Computed values

Crystal & System & Method & Remark & Result \\
\hline
Ru self-diffusion in bulk Ru & - & r²SCAN+rVV10 & the same calculation in r2SCAN missed its lab check & migration barrier of the Ru vacancy 2.44 eV; migration barrier of the Ru self-interstitial 0.17 eV \\
Zr(OH)3(OZr(OH)3) → Zr(OH)3(OP(O)(OH)2) step in water (H3PO4 consumed, Zr(OH)4 produced) & undissociated species, c = 1 mol/L, pure H2O as implicit solvent only & ωB97M-V/C-PCM//B3LYP-D4 & checked against only a few measurements & ΔG at 25 °C -10.2 kJ/mol \\